According to r2SCAN+rVV10, a-Si₀.₇₈B₀.₂₂O₁.₈₉ (remark: a learned potential made the glass) has a mean Born charge of B of 2.19 e, a mean Born charge of O of -1.58 e and a mean Born charge of Si of 3.22 e. At the r2SCAN+rVV10 level, a-Sn₀.₅₁Zn₀.₃₅In₀.₁₄O₁.₅₈ (remark: a learned potential made the glass) shows a mean Born charge of In of 3.32 e, a mean Born charge of O of -2.08 e, a mean Born charge of Sn of 4.01 e and a mean Born charge of Zn of 2.20 e. At the r2SCAN+rVV10 level, a-Al₀.₆₁Si₀.₂₁La₀.₁₈OxNy (N/(N+O) = 0.4) (remark: a learned potential made the glass) shows a mean Born charge of Al of 2.66 e, a mean Born charge of La of 3.99 e, a mean Born charge of N of -2.43 e, a mean Born charge of O of -2.11 e and a mean Born charge of Si of 3.07 e. According to r2SCAN+rVV10, a-Ta₂O₅-Nb₂O₅-HfO₂ (24.6 mol% Nb₂O₅ and 24.6 mol% HfO₂, balance Ta₂O₅) (remark: a learned potential made the glass) has a mean Born charge of Hf of 5.54 e, a mean Born charge of Nb of 6.10 e, a mean Born charge of O of -2.50 e and a mean Born charge of Ta of 6.16 e. At the r2SCAN+rVV10 level, a-SnO₂-In₂O₃-WO₃-ZnO (9.9 mol% In₂O₃, 8.8 mol% WO₃ and 6.6 mol% ZnO, balance SnO₂) (remark: a learned potential made the glass) shows a mean Born charge of In of 3.45 e, a mean Born charge of O of -2.10 e, a mean Born charge of Sn of 4.16 e, a mean Born charge of W of 5.90 e and a mean Born charge of Zn of 2.24 e. At the r2SCAN+rVV10 level, amorphous Ga₂O₃/ZrO₂-doped SnO₂ (11.7 mol% Ga₂O₃ and 6.7 mol% ZrO₂) (remark: a learned potential made the glass) shows a mean Born charge of Ga of 3.15 e, a mean Born charge of O of -2.11 e, a mean Born charge of Sn of 4.16 e and a mean Born charge of Zr of 5.01 e. According to r2SCAN+rVV10, a-Ti₀.₉₂Nb₀.₀₈O₂.₀₄ (remark: a learned potential made the glass) has a mean Born charge of Nb of 6.51 e, a mean Born charge of O of -2.70 e and a mean Born charge of Ti of 5.39 e. At the r2SCAN+rVV10 level, amorphous TiO2 (remark: a learned potential made the glass) shows a mean Born charge of O of -2.70 e and a mean Born charge of Ti of 5.39 e. At the r2SCAN+rVV10 level, a-Ti₀.₇₆Zn₀.₁₇Ta₀.₀₇O₁.₈₆₅ (remark: a learned potential made the glass) shows a mean Born charge of O of -2.61 e, a mean Born charge of Ta of 6.42 e, a mean Born charge of Ti of 5.24 e and a mean Born charge of Zn of 2.47 e. According to r2SCAN+rVV10, a-Sb₂₇Se₆₅Sn₈ (remark: a learned potential made the glass) has a mean Born charge of Sb of 3.20 e, a mean Born charge of Se of -1.77 e and a mean Born charge of Sn of 3.58 e. According to r2SCAN+rVV10, a-Al₂O₃-ZrO₂-SiO₂ (36.9 mol% ZrO₂ and 9.2 mol% SiO₂, balance Al₂O₃) (remark: a learned potential made the glass) has a mean Born charge of Al of 2.86 e, a mean Born charge of O of -2.02 e, a mean Born charge of Si of 3.34 e and a mean Born charge of Zr of 4.67 e. At the r2SCAN+rVV10 level, a-B₂O₃-CaO (46.2 mol% CaO, balance B₂O₃) (remark: a learned potential made the glass) shows a mean Born charge of B of 2.18 e, a mean Born charge of Ca of 2.39 e and a mean Born charge of O of -1.66 e. According to r2SCAN+rVV10, amorphous Si95Al5 oxynitride with 52% N (remark: a learned potential made the glass) has a mean Born charge of Al of 2.76 e, a mean Born charge of N of -2.22 e, a mean Born charge of O of -1.86 e and a mean Born charge of Si of 3.24 e. According to r2SCAN+rVV10, a-Si₀.₆₈Mg₀.₃₂OxNy (N/(N+O) = 0.48) (remark: a learned potential made the glass) has a mean Born charge of Mg of 2.07 e, a mean Born charge of N of -2.24 e, a mean Born charge of O of -1.93 e and a mean Born charge of Si of 3.16 e. At the r2SCAN+rVV10 level, a-Si₀.₉₁Sr₀.₀₉OxNy (N/(N+O) = 0.6) (remark: a learned potential made the glass) shows a mean Born charge of N of -2.26 e, a mean Born charge of O of -1.89 e, a mean Born charge of Si of 3.18 e and a mean Born charge of Sr of 2.51 e. At the r2SCAN+rVV10 level, a-Sb₂₁Si₁₅Te₆₄ (remark: a learned potential made the glass) shows a mean Born charge of Sb of 3.10 e, a mean Born charge of Si of 2.06 e and a mean Born charge of Te of -1.50 e. At the r2SCAN+rVV10 level, a-As₃₈Ge₂₇Se₃₅ (remark: a learned potential made the glass) shows a mean Born charge of As of 0.02 e, a mean Born charge of Ge of 1.99 e and a mean Born charge of Se of -1.56 e. According to r2SCAN+rVV10, a-Ge₃₆In₅Se₅₉ (remark: a learned potential made the glass) has a mean Born charge of Ge of 2.26 e, a mean Born charge of In of 3.01 e and a mean Born charge of Se of -1.64 e. At the r2SCAN+rVV10 level, a-In₂O₃-Ga₂O₃-ZnO-Al₂O₃ (19.8 mol% ZnO, 12.6 mol% Ga₂O₃ and 7.2 mol% Al₂O₃, balance In₂O₃) (remark: a learned potential made the glass) shows a mean Born charge of Al of 2.79 e, a mean Born charge of Ga of 2.94 e, a mean Born charge of In of 3.23 e, a mean Born charge of O of -2.11 e and a mean Born charge of Zn of 2.18 e. At the r2SCAN+rVV10 level, a-HfO₂-La₂O₃-Al₂O₃-BaO (21.5 mol% La₂O₃, 17.4 mol% Al₂O₃ and 9.7 mol% BaO, balance HfO₂) (remark: a learned potential made the glass) shows a mean Born charge of Al of 2.79 e, a mean Born charge of Ba of 2.80 e, a mean Born charge of Hf of 4.70 e, a mean Born charge of La of 4.12 e and a mean Born charge of O of -2.38 e. According to r2SCAN+rVV10, amorphous Al65Si35 oxynitride with 18% N (remark: a learned potential made the glass) has a mean Born charge of Al of 2.78 e, a mean Born charge of N of -2.12 e, a mean Born charge of O of -1.85 e and a mean Born charge of Si of 3.18 e. At the r2SCAN+rVV10 level, a-SiO₂-Al₂O₃-TiO₂-B₂O₃ (23.9 mol% TiO₂, 19.5 mol% Al₂O₃ and 6.3 mol% B₂O₃, balance SiO₂) (remark: a learned potential made the glass) shows a mean Born charge of Al of 2.88 e, a mean Born charge of B of 2.35 e, a mean Born charge of O of -1.83 e, a mean Born charge of Si of 3.39 e and a mean Born charge of Ti of 4.09 e. According to r2SCAN+rVV10, a-Ge₁₅Se₈₅ (remark: a learned potential made the glass) has a mean Born charge of Ge of 2.39 e and a mean Born charge of Se of -0.42 e. At the r2SCAN+rVV10 level, a-SiO₂-CaO (34 mol% CaO, balance SiO₂) (remark: a learned potential made the glass) shows a mean Born charge of Ca of 2.35 e, a mean Born charge of O of -1.72 e and a mean Born charge of Si of 3.11 e.